| formula | symmetry | functional | 400–700 nm absorption cross section per volume of a sphere in water in the small-particle limit [μm²/μm³] | 700–1350 nm absorption cross section per volume of a sphere in water in the small-particle limit [μm²/μm³] |
|---|---|---|---|---|
| tetragonal ErFe4Al8 | I4/mmm | r2SCAN | 15 | 5.6 |
| tetragonal Ca2LaSc | P4mm | r2SCAN | 33 | 5.0 |
| monoclinic Nb2BeGe | P21/m | r2SCAN | 13 | 5.0 |
| ScZr2Pd3 | P4/mmm | r2SCAN | 30 | 4.4 |
| Y2TiIr4Ge3 | P-4m2 | r2SCAN | 11 | 6.1 |
| YAgAu2Ga2 | P-3m1 | r2SCAN | 25 | 4.4 |
| orthorhombic Y6CuS4 | Cmcm | r2SCAN | 34 | 7.1 |
| Y2TaMnSi2 | P-4m2 | r2SCAN | 14 | 6.0 |
| monoclinic NiAu6Zn2 | C2/m | r2SCAN | 24 | 3.0 |
| La8Zn2Sn | C2/m | r2SCAN | 17 | 3.8 |
| orthorhombic Ca2LaAg3 | Cmmm | r2SCAN | 36 | 7.9 |
| tetragonal Hf2Pd2In | P4/mbm | r2SCAN | 15 | 4.3 |
| monoclinic ScTe2 | C2/m | r2SCAN+rVV10 | 8.7 | 2.4 |
| orthorhombic La2Ga3Si | Fmmm | r2SCAN | 14 | 3.3 |
| tetragonal Ta2Ni9Ge | P4/mmm | r2SCAN | 9.6 | 2.6 |
| monoclinic MgPd8Te2 | C2/m | r2SCAN | 17 | 4.6 |
| orthorhombic YSn2Se4 | Cmcm | r2SCAN+rVV10 | 9.0 | 3.5 |
| monoclinic Y3Pd2Ga4 | C2/m | r2SCAN | 19 | 4.0 |
| BaPd5P2 | Immm | r2SCAN | 19 | 8.9 |
| tetragonal Nb4W5 | I4/mmm | r2SCAN | 12 | 4.1 |
| orthorhombic ScRuAl4 | Pmma | r2SCAN | 14 | 4.1 |
| cubic SrW4O12 | Im-3m | r2SCAN+U | 2.7 | 48 |
| orthorhombic ZrPt6Cu5 | Cmmm | r2SCAN | 13 | 4.7 |
| orthorhombic Nb13Au3 | Pmmm | r2SCAN | 12 | 3.0 |
| Mg2Pt2ZnSi | Ibam | r2SCAN | 22 | 3.9 |
| tetragonal Pd14AgSn | P4/mmm | r2SCAN | 18 | 3.6 |
| tetragonal Sc4MnRh5 | P4/mmm | r2SCAN | 21 | 5.2 |
| tetragonal U2PtC2 | I4/mmm | r2SCAN | 11 | 6.8 |
| L12 Pt3Ga | - | r2SCAN | 8.8 | 2.8 |
| orthorhombic HfZr2Pt | Imm2 | r2SCAN | 16 | 4.0 |
| trigonal Ca2Ni4GeSi | P-3m1 | r2SCAN | 27 | 6.1 |
| tetragonal SrPd3P | P4/nmm | r2SCAN | 19 | 6.1 |